First-principles data

underdense amorphous InGaZnO4 of density 5.53 g/cm³, O atom (of those within 4 Å) whose 1s level changes most at interstitial H (charge -1) | HSE06 ΔSCF on r2SCAN geometries (remark: not checked against measurements; a learned potential made the glass; without the cell's charged background, about 0.2 eV higher per unit of positive charge; some sites include a lasting rearrangement of the glass; most sites probably have a lower form) | core-level O 1s binding-energy shift (relative to its element's mean in the defect-free film, mean over 32 sites) -0.44 eV | core-level O 1s binding-energy shift (relative to its element's mean in the defect-free film, lowest of 32 sites) -1.09 eV | core-level O 1s binding-energy shift (relative to its element's mean in the defect-free film, highest of 32 sites) 0.16 eV